Ta2AlC (space group No. 194), vacancy-assisted Si migration, replacing aluminum, with an aluminum-site vacancy as its partner by r²SCAN → Si magnetic moment at the saddle point 0 μ_B, relaxation volume ΔV_rel at the transition state -2.6 Å3, minimum Si-Ta distance at the transition state 2.77 Å, minimum Si-Al distance at the transition state 3.08 Å
TaB2 (space group No. 191), interstitial Si (Si_i) diffusion by r²SCAN → magnetic moment of Si in the lowest-energy state 0 μ_B, ΔV_rel (ground state) 20.3 Å3, nearest silicon-boron separation in the lowest-energy state 1.93 Å